According to DFT (LDA), P₂Sr₃ (No. 164) has a calculated band gap of 0.54 eV.
According to DFT-HSE06, a (110) slab of AuSn (No. 221) (12.3 Å film) has a calculated band gap of 0.00 eV. Measurements on bulk AuSn (B8_1, P63/mmc) find a band gap of 0 eV (a metal, no gap).
According to DFT-r2SCAN, Ni substituting for Sn (NiSn) in IrSn (No. 164) (1 in 18) has a DOS within ~0.4 eV of EF of 0.503 states/eV per atom.
According to WC, Ag₃Cd₂Ge₂LiSe₆Te₂ (No. 1) (remark: doubtful: it includes the strain energy of another functional's geometry) has a mixing energy relative to Li₂CdGeSe₃Te and Ag₂CdGeSe₃Te in the Cm structure of -0.082 meV/atom.
At the MEAM (force field) level, Ni₂Ti (No. 194) shows a B0 of 158 GPa.
At the DFT-PBEsol level, Ca₃Ga₅ (No. 11) shows a DOS within ~0.4 eV of EF of 0.329 states/eV per atom.
At the DFT-PBEsol level, Se substituting for Te (SeTe) (next to 3 Ag and 1 Te) in Ag₂STe₂ (No. 2) (1 in 12) shows a DOS within ~0.4 eV of EF of 0.383 states/eV per atom.
According to r2SCAN+SOC, the (110) surface of Ta5W (P4/mmm) (9.2 Å film) has a work function Φ of 4.86 eV.
At the DFT (LDA) level, a (112̄0) slab of Ag₆Cu (No. 148) (7.5 Å film) (remark: doubtful: it includes the strain energy of another functional's geometry) shows a surface energy of 1.58 J/m^2.
According to DFT-r2SCAN, Al substituting for Ga (AlGa) in ClGa₄La₃ (No. 140) (1 in 16) has a substitution energy of 0.41 eV.
At the MACE-MPA-0 (machine-learned potential) level, Mo2IrPt5 (Amm2) shows a V/N of 15.1 Å^3/atom.
At the EAM (force field) level, a (001) slab of AuPd₄ (No. 71) (20.8 Å film) shows a surface energy of 1.75 J/m^2.
According to HSE06+D3(BJ), Ta substituting for Hf (Ta_Hf) (site 1 of 2) in Hf₂Se₈VZr (No. 10) (1 in 4) has a net spin magnetisation per cell of 3.043 μ_B and a highest spin magnetic moment among all atomic sites of 1.810 μ_B.
According to r2SCAN+rVV10, VNbCSn (P-6m2) has a DOS within ~0.4 eV of EF of 0.628 states/eV per atom.
At the PET-OMat-S (machine-learned potential) level, Mn₃TaTi₂ (No. 123) shows a V/N of 13.7 Å^3/atom.
According to DFT-HSE06, F₆RbRu (No. 166) has a highest spin magnetic moment among all atomic sites of 1.897 μ_B.